DFT results

- LiZr3In4 (P4/mmm): r²SCAN volume-normalised absorption cross-section of a small spherical particle in water over 400–700 nm 12 μm²/μm³, volume-normalised absorption cross-section of a small spherical particle in water over 700–1350 nm 5.5 μm²/μm³
- Pd<sub>3</sub>Se<sub>8</sub> (R-3): r²SCAN volume-normalised absorption cross-section of a small spherical particle in water over 400–700 nm 19 μm²/μm³, volume-normalised absorption cross-section of a small spherical particle in water over 700–1350 nm 9.1 μm²/μm³
- MnNi<sub>9</sub>Ga<sub>2</sub> (P4/mmm): r²SCAN volume-normalised absorption cross-section of a small spherical particle in water over 400–700 nm 15 μm²/μm³, volume-normalised absorption cross-section of a small spherical particle in water over 700–1350 nm 3.9 μm²/μm³
- ZnGa2 (I4/mmm): r²SCAN volume-normalised absorption cross-section of a small spherical particle in water over 400–700 nm 2.2 μm²/μm³, volume-normalised absorption cross-section of a small spherical particle in water over 700–1350 nm 0.65 μm²/μm³
- TiFeNiZn (F-43m): r²SCAN volume-normalised absorption cross-section of a small spherical particle in water over 400–700 nm 11 μm²/μm³, volume-normalised absorption cross-section of a small spherical particle in water over 700–1350 nm 5.6 μm²/μm³
- HfTcCoSn (F-43m): r²SCAN volume-normalised absorption cross-section of a small spherical particle in water over 400–700 nm 11 μm²/μm³, volume-normalised absorption cross-section of a small spherical particle in water over 700–1350 nm 2.7 μm²/μm³
- C (R-3m): r2SCAN+rVV10 volume-normalised absorption cross-section of a small spherical particle in water over 400–700 nm 10 μm²/μm³, volume-normalised absorption cross-section of a small spherical particle in water over 700–1350 nm 5.6 μm²/μm³
- LaCuAuGa<sub>2</sub> (Imm2): r²SCAN volume-normalised absorption cross-section of a small spherical particle in water over 400–700 nm 22 μm²/μm³, volume-normalised absorption cross-section of a small spherical particle in water over 700–1350 nm 4.5 μm²/μm³
- YHfNi2Al4 (Amm2): r²SCAN volume-normalised absorption cross-section of a small spherical particle in water over 400–700 nm 15 μm²/μm³, volume-normalised absorption cross-section of a small spherical particle in water over 700–1350 nm 4.0 μm²/μm³
- Ba<sub>3</sub>Pt<sub>2</sub>Sn<sub>3</sub> (Cmcm): r²SCAN volume-normalised absorption cross-section of a small spherical particle in water over 400–700 nm 20 μm²/μm³, volume-normalised absorption cross-section of a small spherical particle in water over 700–1350 nm 8.9 μm²/μm³
- Ni<sub>3</sub>RuSi<sub>4</sub> (Pm): r²SCAN volume-normalised absorption cross-section of a small spherical particle in water over 400–700 nm 12 μm²/μm³, volume-normalised absorption cross-section of a small spherical particle in water over 700–1350 nm 5.1 μm²/μm³
- AgZn<sub>3</sub>Al (Cm): r²SCAN volume-normalised absorption cross-section of a small spherical particle in water over 400–700 nm 8.3 μm²/μm³, volume-normalised absorption cross-section of a small spherical particle in water over 700–1350 nm 1.6 μm²/μm³